Simulation summary

[DFT-LDA] SnInAu (C2/m, No. 12): density of states within about 0.2 eV of the Fermi energy = 0.439 states/eV per atom
[DFT (PBEsol)] Ti2Zr2Ge3 (C2/m, No. 12): density of states within about 0.2 eV of the Fermi energy = 0.629 states/eV per atom